Calculations on an O atom (bonded to 1 Ga and 2 Zn; 3.00 Å from the defect) at interstitial H (charge -1; as H on metal; nearest metals Ga at 1.6 Å, In at 2.3 Å, Zn at 2.7 Å, Ga at 3.0 Å and Ga at 3.0 Å) in amorphous InGaZnO$_{4}$ with a low mass density of 4.75 g cm⁻³ with r2SCAN meta-GGA (remark: not checked against measurements; a learned potential made the glass; usually not the lowest form at this charge; includes a lasting rearrangement of the glass; without the cell's charged background, about 0.2 eV higher per unit of positive charge; with the core hole its sign may differ) yield an initial-state oxygen 1s core-electron binding energy minus its mean value in the film without defects of -0.49 eV and an O 1s BE shift (initial state only, same atom, defective minus pristine) of -0.30 eV.